(10-10) hexagonal Hf3PtAl3Ge2 surface (#189), 17.6 Å thin film by HSE12s => calculated VBM–CBM gap 0.00 eV
monoclinic WCo4Rh4 (#8) by LDA => calculated VBM–CBM gap 0.00 eV
(010) monoclinic Ba2ThCu2S5 surface (#12), 6.1 Å thin film by PBEsol => VBM depth below vacuum 3.62 eV
Ta4Ga2N (Pbam), (100) surface, 10.8 Å film by HSEsol+SOC => calculated VBM–CBM gap 0.00 eV